r2SCAN+D3(BJ)-ATM gives rhombohedral NaIrS2 (R-3m) a formation energy of -0.9 eV/atom. mBEEF gives HfInSn (Cmcm) a density of states within about 0.2 eV of the Fermi level of 0.472 states/eV per atom. LDA gives Pt5Pb3 (Cmmm) (on the lattice of Rh5Pb3) a computed band gap of 0.0 eV. vdW-DF-cx gives rhombohedral Au2CuSn (R3m) (-1% equibiaxial strain in (10-10)) a volume of 19 Å³/atom. LDA+SOC gives L10 NiFe (+1.5% equibiaxial strain in (110)) a density of states within about 0.2 eV of the Fermi level of 0.734 states/eV per atom, a largest spin moment on one atom of 2.507 μB and a largest orbital moment on one atom, in size of 0.057 μB. Experiment gives unstrained Fe0.5Ni0.5 (alloy, Fm-3m) an ordered moment of 2.54 μB (single crystal, for Fe, 300 K, disordered, neutron scattering). r²SCAN gives Pb3CdS2Se2 (R3m) (+2.4% shear strain between [11-20] and [1-100]) (remark: without LO-TO splitting) a highest zone-center phonon of 235 cm-1. HSEsol gives monoclinic Cu2HgSnSTe3 (Cm) (at a pressure of 3 GPa) a volume of 26 Å³/atom. r²SCAN predicts that MgCdHg2Se4 (I-42m) (+1.6% uniaxial strain along [100], other dimensions held) has a lowest optical phonon at the zone centre (negative if imaginary) of 22.45 cm⁻¹. vdW-DF2 gives orthorhombic ScAgAlSn (Pmmm) a density of states within about 0.2 eV of the Fermi level of 0.412 states/eV per atom, a mean Fermi velocity of 6.670 10⁵ m/s, a Drude plasma energy (mean over directions) of 5.021 eV and a resistivity times mean free path, ρλ (mean over directions) of 14.65 10⁻¹⁶ Ω m². PET-OMat-S (machine-learned potential) predicts that HfTiCN (R3m) (at 7.5 GPa) has a lowest optical phonon at the zone centre (negative if imaginary) of 180.9 cm⁻¹. r²SCAN predicts that Mg3ZnO4 (Cmmm) (+1.2% biaxial strain in the (001) plane) has a volume of 10 Å³/atom. r2SCAN+rVV10 predicts that rhombohedral V5Cr3 (R32) has a computed band gap of 0.0 eV.